DFT results

When CuAg₂AsS₄ in I4̄ is calculated with r2SCAN, the static dielectric constant is 12.
When Bi₂Ni₄Zr₃Sb₂ in I4̄2m is calculated with r2SCAN, the static dielectric constant is 23.
When Ba3LaInS6 in R-3c is calculated with r2SCAN and r2SCAN+rVV10, the static dielectric constant is 15.
Measurements on MgSO4·H2O (C2/c) find a static permittivity of 8.2 (kieserite, natural mineral). We ran r2SCAN on kieserite (MgSO₄·H₂O) and found that its static dielectric constant is 6.